With PBEsol, we obtain for PbPtS3Se in C2/m a lowest optical phonon at the zone centre (negative if imaginary) of 43.18 cm⁻¹. Calculations on Cd2Zn3S4Se in R3m, No. 160 with PET-OMAD-S (machine-learned potential) yield an elastic constant C44 of 19.72 GPa, a Poisson's ratio (Hill average) of 0.338, a longitudinal speed of sound in a polycrystal of 4.522 km/s, a transverse speed of sound in a polycrystal of 2.236 km/s and an elastic Debye temperature of 266.8 K. Calculations on TiTa2VC2 in Pm, No. 6 with r²SCAN yield a density of states within about 0.2 eV of the Fermi level of 0.366 states/eV per atom, a Drude plasma energy (mean over directions) of 3.335 eV and a resistivity times mean free path, ρλ (mean over directions) of 18.22 10⁻¹⁶ Ω m². With r2SCAN+SOC, we obtain for WC-type ZrS in P-6m2, No. 187 (biaxial ε_∥ = -2%, (10-10) plane) a density of states within about 0.2 eV of the Fermi level of 0.084 states/eV per atom, an energy relative to the unstrained cell of 13.02 meV/atom and a mean in-plane stress, positive in tension of -5.970 GPa.